How well do first-principles methods describe CoSbS (Pca21)?

### Density
| source | value | notes |
|---|---|---|
| measured | 7.02 g/cm³ | willyamite |
| r2SCAN+rVV10 | 7.17 g/cm³ | calculated |
| HSE | 7.161 g/cm³ | calculated |
| r²SCAN | 7.09 g/cm³ | calculated |